Task: estimate the r²SCAN result for tetragonal ordered Hf0.5Ti1.5Ru in P4/mmm, #123.
Answer: average Hf Bader charge -0.24 e, average Ti Bader charge 1.14 e and average Ru Bader charge -1.59 e

Task: estimate the r²SCAN result for tetragonal TiRh3Al2 in P4/mmm, #123.
Answer: average Ti Bader charge 1.52 e, average Rh Bader charge -1.81 e and average Al Bader charge 1.95 e

Q: What does r²SCAN give for trigonal RbSc(SO4)2 in P-3m1, #164?
A: The average Rb Bader charge is 0.92 e, the average Sc Bader charge is 2.24 e, the average S Bader charge is 4.14 e and the average O Bader charge is -1.43 e.

Q: What does r²SCAN give for orthorhombic AgCuHfSe3 in Cmcm, #63?
A: The average Ag Bader charge is 0.49 e, the average Cu Bader charge is 0.30 e, the average Hf Bader charge is 2.06 e and the average Se Bader charge is -0.95 e.